DFT results

When Pd3Bi5Te (P3m1) is calculated with linear response in r²SCAN, the e-ph coupling parameter λ from the r²SCAN meta-GGA is 0.46.
We ran r²SCAN, harmonic on NiPtP4 (P21/c) (element: Pt) and found that its 1D u_rms(Pt) at 298 K (r2SCAN) is 0.048 Å.
When W2Ti4FeSi4N13 (P21/m) is calculated with r2SCAN, the bulk modulus B is 123 GPa.
When Tm15H4O15F11 (P3m1) is calculated with HSE06 (remark: 4f levels left out), the calculated lowest direct bandgap is 5.22 eV and the bandgap calculated with spin–orbit coupling (SOC) is 4.29 eV.
We ran r2SCAN on Nb2Sc (P-3m1) and found that its modulus of elasticity in shear is 41 GPa and its Young's modulus E is 109 GPa.
When BiInO3 (bismuth indate) (Pna21) is calculated with r²SCANh, of the electrons alone, at long wavelengths, the refractive index anisotropy (Δn) is 0.094 and the refractive index is 2.260.
We ran an independent-particle absorption spectrum (r²SCAN, shifted to HSE06's gap) on ZnGa4Se5 (P3m1) and found that its calculated offset of the absorption edge above Eg is 0.21 eV, its Δn at 589 nm is 0.011 and its RI at 589 nm is 2.92.
We ran Boltzmann equation in PET-MAD, on a structure that the potential relaxed and DFT didn't on Ga2ZnAg2Te5 (C2) (temperature: 300) and found that its wave-like tunneling fraction of κL at 300 K from the Boltzmann transport equation with a machine learning potential is 3.50 %, its four-phonon scattering rate normalized to the total rate for heat-carrying phonons at 300 K (BTE with MLP force constants) is 18.5 %, its mean free path above which phonons carry half of the heat at 300 K (Boltzmann transport, machine-learned potential) is 100.7 nm, its κL along a at 300 K (MLIP, BTE) is 2.36 W/(m·K), its b-axis lattice thermal conductivity at 300 K (machine-learned interatomic potential, phonon BTE) is 2.13 W/(m·K) and its lattice thermal conductivity along [001] at 300 K obtained by solving the BTE with MLIP force constants is 2.62 W/(m·K).
We ran r2SCAN on the (0001) surface of Na2Sr2N (P-3m1) (another cut) and found that its surface energy per unit area is 0.31 J m-2.
We ran r2SCAN on Au3InO6 (C2/m) and found that its magnetization M is 0.00 μ_B/atom.
We ran AMSET (on r²SCAN's bands) on Zn2GeSiAs4 (I-4) (wavelength: 630, thickness: 500, diameter: 5, bias: 0, gap: HSE06, bands: semilocal) and found that its photodiode electron mobility μn is 1492.7 cm² V⁻¹ s⁻¹ and its μp in the photodiode is 445.3 cm² V⁻¹ s⁻¹.
We ran r2SCAN on ZnGaRhO4 (Imma) and found that its ΔEf is -1.59 eV/atom.